Simulation summary

formula	space group	case	theory	remark	surface energy γ [J m⁻²]
(111) L12 TaCo$_{3}$ surface	No. 221	thickness t = 8.3 Å	GGA-PBE	doubtful: it includes the strain energy of another functional's geometry	3.0